Within rev-vdW-DF2, H₂O adsorbed on Mo(110) with an O precoverage of 10.7 nm⁻² (1.12 nm² surface supercell) (remark: the layer rearranges into a lower form than its reference) is found to have a closest O(ads)–Mo(surf) contact of 2.39 angstrom and a max. O-H bond length (adsorbate) of 0.99 angstrom.